Calculated properties

1. Sr2Zn2BiAsF2 in Imma: HSE formation energy -1.90 eV/atom
2. CrVGe₂O₈ in Imm2, no. 44: DFT-LDA (remark: doubtful: it includes the strain energy of another functional's geometry) formation energy -2.26 eV/atom
3. Pd₄Sc₃Mg₂ in P3̄m1, no. 164: GGA-PBEsol formation energy -0.71 eV/atom
4. rutile SnO2 in P42/mnm: WC (remark: doubtful: it includes the strain energy of another functional's geometry) formation energy -1.75 eV/atom [expt.: formation enthalpy -580.7 kJ/mol (tetragonal, 298 K)]
5. Al₂GaN₂P in P3m1, no. 156: MS2 formation energy -0.76 eV/atom
6. Hf₂CN in I4₁/amd, no. 141: PET-OMat-S (machine-learned potential) formation energy -1.48 eV/atom
7. Li₂KAs in Pmmn, no. 59: HSE formation energy -0.68 eV/atom
8. Al₇Ni₄Pt₃ in P4/mmm, no. 123: N12 formation energy -0.80 eV/atom